Compound  Space group  Case  Functional  Remark  Result
3C-SiC  F-43m  V on C's site, charge +1, 2 unpaired electrons, V relaxed off the site, like an interstitial beside a vacancy, no free-carrier scattering, 1e20 defects/cm³  HSE06 (partly with r2SCAN force constants) + T-matrix and Boltzmann transport  the same calculation in r2SCAN missed its lab check on dopants that give free carriers; the defect's scattering is probably a little low; leaves out scattering by the defect's spin or reorientation; may not be converged in the phonon mesh  reduction in lattice thermal conductivity at 300 K 71 %; increase in inverse thermal conductivity at 300 K 4.5 m K/kW
a-Al₂O₃ between two Mo(110) contacts (6.2 extra O/nm²)  -  added Si atom (bonded to 8 Mo at 2.50 to 2.96 Å; 0.3 Å into the electrode from the electrode's outer plane) at Si on Mo's site (0.3 Å into the electrode from the electrode's outer plane) in a stack  r2SCAN ΔSCF  atoms' shifts narrowly missed their lab check; one small model of the interface; the stack has a lower, rebuilt form  Si 2p BE (vs. EF, calibrated to one measured line) 99.15 eV
cathodic half-reaction [PtCl(OH)₅]²⁻ + 2 H⁺ + 2 e⁻ → [PtCl(OH)₃]²⁻ + 2 H₂O in aqueous medium  -  -  r2SCAN-D4/SMD//B3LYP-D4 with no outer waters  the same calculation in ωB97M-V/SMD missed its lab check; the method's mean absolute error on like measurements is 0.26 V  standard electrode potential vs SHE 0.65 V
w-aluminium nitride  -  Ca_Al-Mg_Al associate, charge +1, spin 3/2, about Cs symmetry, nucleus: Mg with 4 N at 1.98 to 2.11 Å, part of the defect, 2.11 Å from the atom with the most spin  PBEsol on HSE06 geometries  a state with opposed spins is lower; the ground state is unsure  ²⁵Mg NQCC 12.2 MHz; ∫(ρ↑ − ρ↓) dV over the atom's Voronoi cell 0.009 electrons
(101) surface of α-cristobalite SiO₂ with a single-silanol density of 4.9 nm⁻²  -  Hf atom (in C7H17HfN2O2; bonded to 2 N and 2 O, and to 2 O of the surface) of the adsorbed product of the step O-Hf(NEtMe)3* + HCOOH → O-Hf(NEtMe)2(O2CH)* + HNEtMe (earlier: Hf(NEtMe)4 binds at O-H and loses NEtMe as HNEtMe), coverage 0.61 per nm²  r2SCAN+rVV10  the product may have lower forms  minimum Hf–N bond length 2.01 angstrom; longest Hf-N bond distance 2.09 angstrom; minimum Hf–O bond length 2.23 angstrom; longest Hf-O bond distance 2.33 angstrom; distance from Hf to the nearest surface O atom 1.96 angstrom; length of the longest bond from hafnium to surface oxygen 2.47 angstrom
O occupying an interstitial site under the Al-terminated (110) surface of gamma-TiAl  -  indices of the four-atom cell, the most weakly bound atom of an adsorbed layer of 10.2 O atoms/nm² (7 per cell), with the others left on the surface, most stable site up to 2.15 Å deep  r2SCAN+rVV10 on rescaled rev-vdW-DF2 geometries  the same calculation in rev-vdW-DF2 missed its lab check on pure metals; the slab may have a lower magnetic state; metastable, as a structure with another adatom moved lies lower  energy relative to adsorbed O 0.32 eV
an SnS-type monolayer of Pb2SSe (Pb and S above, Pb and Se below)  -  relaxed from a polar start  r²SCAN  not checked against measurements  VBM relative to the vacuum level above -4.543 eV; energy of the conduction band bottom with the top-side vacuum level set to zero -2.678 eV
InAlP₂ in space group P-4m2 doped to 3.4×10²⁰ cm⁻³ with Te on the P sublattice (1.56% of sites)  -  ordered alloy, periodic array of neutral dopants, at the undoped r2SCAN lattice  r²SCAN  the same calculation in HSE06 missed its lab check  SOC-induced change in the optical effective mass (undoped host, rigid-band approximation, same electron concentration) 2 %
a free-standing (-201) film of 6 cation layers cut from θ (C2/m) Al2O3  -  indexed on a 11.8 × 2.9 × 5.6 Å cell, 2×1 cell, with 2 H2O taken up on each face per 41 Å² cell  r2SCAN on r2SCAN+rVV10 geometries  not checked against measurements  total energy minus the energies of α-phase bulk (corundum, R-3c) and isolated H₂O at 0 K 35.6 meV per cation; relative energy of the source crystal with respect to bulk corundum-type α (R-3c) 54.6 meV per cation
the aqueous cleavage of the Si-Si bond of SiF3-SiH3 (a cluster model of silicon) by OH⁻ with N(CH3)4⁺  -  3 further explicit waters, etchant at 1 mol/L, its parts already together, associative path  LC-ωPBE-D3(BJ)/SMD//B3LYP-D4  this method missed its lab check  ΔG(separated reactants → reactant complex) at 25 °C 28.6 kJ mol⁻¹; Gibbs free energy at 25 °C of adduct intermediate Int1 referenced to the infinitely separated reactants -75.0 kJ mol⁻¹; ΔG(separated reactants → TS2) for Si–Si bond cleavage at 25 °C 19.0 kJ mol⁻¹; relative free energy of the bond-cleaved second intermediate bearing a new group on its center (25 °C, sum of isolated reactants set to zero) -3.9 kJ mol⁻¹; Gibbs energy ΔG of transition state 3 (involving 2 hydrogen transfers) at 25 °C referenced to the reactants at infinite separation 0.9 kJ mol⁻¹; Gibbs free energy change from the separated reactants to the product complex at 25 °C -177.8 kJ mol⁻¹
SiHMe3 adsorbed on Ge(100)-(2×1), with one OH and one H on each dimer, and every OH on the same side of the row  -  coverage 0.78 per nm², intact  r2SCAN+rVV10  at best metastable, as a reacted form is lower in r2SCAN+rVV10  min. nonbonded d(H···H), adsorbate-surface 1.82 angstrom; largest Si-H bond length change, adsorbed minus free molecule 0.013 angstrom
a-InGaZnO₄  -  O atom (bonded to 2 In and 1 Ga; 2.69 Å from the defect) at an O vacancy with one H 4.0 Å away (charge -1; as H on metal; the missing O was bonded to 1 In, 1 Ga and 1 Zn; the metals nearest to the vacant site are Ga at 1.4 Å, In at 1.7 Å, Zn at 2.2 Å, Zn at 3.3 Å and In at 3.5 Å)  HSE06 on r2SCAN geometries  such values missed their lab check; a learned potential made the glass; metals trap two of the electrons, and in HSE06 such forms are almost never as stable as charge +1; the sign means little, as η is near 1  ¹⁷O QCC (C_Q) 4.89 MHz
amorphous In-Zn-O with In:Zn = 1:2  -  Zn atom (bonded to 4 O; 3.36 Å from the defect) at interstitial H (charge -1; as a hydroxyl; nearest metals Zn at 2.7 Å, In at 2.7 Å, Zn at 2.8 Å, Zn at 3.1 Å and Zn at 3.1 Å)  r²SCAN  not checked against measurements; a learned potential made the glass; it may ionize in a larger cell; metals trap two of the electrons, and in HSE06 such forms are almost never as stable as charge +1; includes a lasting rearrangement of the glass; without the cell's charged background, about 0.2 eV higher per unit of positive charge; with the core hole its sign may differ  initial-state Zn 1s binding energy relative to the average for zinc in the defect-free film -0.12 eV; ΔEB(Zn 1s, initial state) with respect to the same site in the defect-free cell -0.13 eV
amorphous In-Ga-Zn-O (In:Ga:Zn = 2:1:1)  -  O atom (neighbours Ga at 1.87 Å (which has 4 O), Zn at 1.96 Å (4 O), In at 2.21 Å (6 O), In at 2.59 Å (6 O)), defect-free, quenched sample 7, 1 eV broadening, energy scale calibrated to ZnO's measured peak  r2SCAN with half a core hole  such values missed their lab check; a learned potential made the glass  O K-edge absorption onset at a cross section of 0.25 Mb 531.99 eV; centroid energy of the O K-edge absorption spectrum between 528 and 548 eV 538.65 eV; location of the 1st of 4 maxima in the O K-edge absorption cross-section 534.1 eV; O K-edge photoabsorption peak location (no. 2 of 4) 536.7 eV; energy position of peak 3 of 4 in the O K-edge absorption spectrum 538.4 eV; photon energy of the 4th of 4 absorption maxima at the oxygen K edge 547.0 eV
W-on-In substitutional defect near the amorphous HfO₂/amorphous In₃GaZn₂O₈ heterointerface  -  0.7 Å into the amorphous In3GaZn2O8 from interface 2, at a site bonded to 6 O  HISS  one site in one model; one charge is only metastable; the glass itself may hold the carrier; not converged with the cell's size  defect level (+2/+1) above EV of a-In₃GaZn₂O₈ 3.23 eV
a free-standing (010) film of 6 cation layers cut from polar orthorhombic (Pca21) ZrO2  -  polar axis c, with 2 NH3 taken up on each face per 27 Å² cell  one-shot HSE06 on r2SCAN+rVV10 orbitals and geometries  not checked against measurements; the bare film is only metastable  ΔE per adsorbed NH₃ with respect to the clean film (negative when adsorption is favored) -0.977 eV
dangling bond of N3≡Si• type near the Si₃N₄ interface with both polar faces of Al₀.₂₅Ga₀.₇₅N  -  1.0 Å into the amorphous Si3N4 from interface 2, the N face, (000-1), of Al0.25Ga0.75N against Si3N4, total charge 0, reaction: Si-H + H′2 → Si-H′ + HH′  r²SCAN  one path at one site in one model; only H's modes are counted; not checked against measurements  zero-point energy correction to the forward activation energy, with hydrogen -0.066 eV; zero-point energy contribution to the forward reaction barrier for deuterium -0.047 eV; zero-point energy correction to the reverse barrier for hydrogen -0.031 eV; ΔE_ZPE,rev (D) -0.022 eV; zero-point energy contribution to ΔE of reaction, with hydrogen -0.035 eV; ΔZPE of reaction for D -0.025 eV
the product complex of the gas-phase protolysis Si(OCH3)2(OH)2 + H2O → Si(OCH3)(OH)3 + CH3OH  -  singlet  ωB97M-V//ωB97X-D3(BJ)  not checked against measurements  enthalpy change from the free reactants at 298 K -30.8 kJ mol⁻¹
amorphous In-Ga-Zn oxide (In:Ga:Zn = 1:1:2)  -  Zn atom (bonded to 4 O; 3.38 Å from the defect) at an O vacancy holding one H (charge +1; as H on metal; the missing O was bonded to 1 Ga and 2 Zn; nearest metals Ga at 1.9 Å, Zn at 1.9 Å, Zn at 2.5 Å, Ga at 3.3 Å and Zn at 3.4 Å)  LAK on r2SCAN geometries  such values missed their lab check; a learned potential made the glass  QCC C_Q for Zn-67 34.1 MHz
zincblende gallium monophosphide  -  As_Ga, charge +2  r²SCAN  such values missed their lab check, which had only other elements; metastable, as the same atoms form a lower defect; one k-point can split like atoms by about 0.3 eV  P 2p core-electron binding energy shift ΔCEBE referenced to defect-free bulk (initial-state model, mean of 4 atoms at a distance of 2.4 Å from the defect centre) 1.50 eV; Ga 2p core-electron binding energy shift ΔCEBE referenced to defect-free bulk (initial-state model, mean of 11 atoms at a distance of 3.9 Å from the defect centre) 0.67 eV
monoclinic hafnium(IV) oxide  P2₁/c, No. 14  La_Hf-Nb_Hf associate, charge +1, spin 1/2, about C1 symmetry, nucleus: Hf with 7 O at 2.00 to 2.42 Å, 2.2 Å from the atom with the most spin  PBEsol on HSE06 geometries  the isotropic part lacks core polarization  isotropic component of the ¹⁷⁷Hf hyperfine tensor -16.2 MHz; dipolar ¹⁷⁷Hf hyperfine coupling constant T (A∥ = a_iso + 2T) -0.94 MHz
reaction NiCp(NO)* → Ni(Cp)* + NO* on Ni/Si-terminated NiSi(111) precovered with 5.2 Cl per nm²  -  1.16 nm² cell  harmonic transition-state theory on RPBE//rev-vdW-DF2  the layer rearranges into a higher form than its reference, and a lower one may exist; the search may have missed a lower arrangement of the layer; may be too fast, as any rise to the separated fragments isn't counted; the reactant is unbound in this method, so this means little  log10 kf(200 °C) in s⁻¹ 6.6; log10 kf(300 °C) in s⁻¹ 7.7; log10 kf(400 °C) in s⁻¹ 8.4
Si dangling bond back-bonded to two Si and one O near the HfO₂/Si(001) interface  -  0.4 Å into the Si from interface 1, the upper (001) face of Si against HfO2, total charge 0, reaction: Si-H → bare Si + H in a nearby bond  HISS  one path at one site in one model; the products have a lower arrangement; the same calculation in HSE06 missed its lab check  ETS − EFS 0.22 eV; energy difference between final and initial states, E_f − Ei 2.84 eV
the reaction Si3H8* → SiH3SiH2* + SiH3* on Si-terminated CoSi2(111) precovered with 3.4 (EtCp) per nm²  -  1.49 nm² cell  r2SCAN+rVV10//rev-vdW-DF2  the same calculation in rev-vdW-DF2 missed its lab check on clean surfaces' barriers; the layer has a lower arrangement that the search missed; only an estimate, as no saddle converged; the clean surface's cell may differ in width; it binds differently on the clean surface  transition-state destabilization relative to the clean surface, both energies referenced to the gas (positive = less stable) 2.46 eV